reaction Ge(CF3)(g) + e⁻ → Ge⁺(g) + CF3(g) + 2e⁻ by ωB97M-V//ωB97X-D3(BJ) (remark: not checked against measurements) -> 0 K thermochemical threshold energy 10.29 eV
the gas-phase dissociative electron attachment e⁻ + RhMeCl2 → RhMeCl⁻ + Cl by CCSD(T)//ωB97X-D3(BJ) (remark: not checked against measurements; a ground state's spin is unsure) -> 0 K thermochemical threshold energy 0.85 eV
dissociation of an isolated SbBr2 molecule into SbBr and Br⁻ upon capture of a free electron by CCSD(T)//ωB97X-D3(BJ) (remark: not checked against measurements) -> 0 K thermochemical threshold energy -0.69 eV
gas-phase ion-pair formation e⁻ + HfCl3(NMe2) → HfCl2(NMe2)⁺ + Cl⁻ + e⁻ by B2GP-PLYP-D3(BJ)//ωB97X-D3(BJ) (remark: not checked against measurements) -> 0 K thermochemical threshold energy 8.58 eV
gas-phase dissociative ionization e⁻ + SiH2(nBu) → SiH2⁺ + nBu + 2 e⁻ by ωB97M-V//ωB97X-D3(BJ) (remark: not checked against measurements) -> 0 K thermochemical threshold energy 11.55 eV
gas-phase DEA channel SnH(OH)3 + e⁻ → SnH(OH)2 + OH⁻ by ωB97M-V//ωB97X-D3(BJ) (remark: not checked against measurements) -> 0 K thermochemical threshold energy 2.19 eV
gas-phase dissociative ionization e⁻ + PMe2Ph → PMe2 + Ph⁺ + 2 e⁻ by r2SCAN-D4//ωB97X-D3(BJ) (remark: not checked against measurements) -> 0 K thermochemical threshold energy 11.51 eV
electron-induced dipolar dissociation of gaseous RuF2(OH) into RuF2⁺ and OH⁻ by B2GP-PLYP-D3(BJ)//ωB97X-D3(BJ) (remark: not checked against measurements) -> 0 K thermochemical threshold energy 11.06 eV
gas-phase DI channel e⁻ + HNiPr2 → 2e⁻ + (CH3)2CHNHC(CH3)2⁺ + H, parent molecule: diisopropylamine by CCSD(T)//ωB97X-D3(BJ) -> 0 K thermochemical threshold energy 8.66 eV
gas-phase ion-pair formation e⁻ + BCl2(NMe3) → BCl2⁻ + NMe3⁺ + e⁻ by r2SCAN-D4//ωB97X-D3(BJ) (remark: not checked against measurements) -> 0 K thermochemical threshold energy 7.79 eV
gas-phase dissociative ionization e⁻ + Mg(thd) → Mg⁺ + thd + 2 e⁻, thd: 2,2,6,6-tetramethyl-3,5-heptanedionato by B2GP-PLYP-D3(BJ)//ωB97X-D3(BJ) (remark: not checked against measurements) -> 0 K thermochemical threshold energy 11.10 eV
gas-phase dissociative electron attachment e⁻ + MoF5(SMe) → MoF4(SMe)⁻ + F by B2GP-PLYP-D3(BJ)//ωB97X-D3(BJ) (remark: not checked against measurements) -> 0 K thermochemical threshold energy 0.58 eV
gas-phase dissociative ionization e⁻ + SnMe3(NH2) → SnMe2(NH2)⁺ + CH3 + 2 e⁻ by B2GP-PLYP-D3(BJ)//ωB97X-D3(BJ) (remark: not checked against measurements) -> 0 K thermochemical threshold energy 8.95 eV
gas-phase dissociative electron attachment e⁻ + Ga(acac)2 → Ga(acac)⁻ + acac, acac: acetylacetonato by B2GP-PLYP-D3(BJ)//ωB97X-D3(BJ) (remark: not checked against measurements) -> 0 K thermochemical threshold energy 1.91 eV
the gas-phase dissociative electron attachment e⁻ + MoCl3Br → MoCl2Br + Cl⁻ by PBE0-D3(BJ)//ωB97X-D3(BJ) (remark: not checked against measurements) -> 0 K thermochemical threshold energy -0.08 eV
gas-phase dissociative ionization e⁻ + α-terpinene → C7H9 (SMILES CC1=CC=[C]CC1) + iPr⁺ + 2 e⁻, parent molecule: 1-isopropyl-4-methyl-1,3-cyclohexadiene by r2SCAN-D4//ωB97X-D3(BJ) -> 0 K thermochemical threshold energy 11.24 eV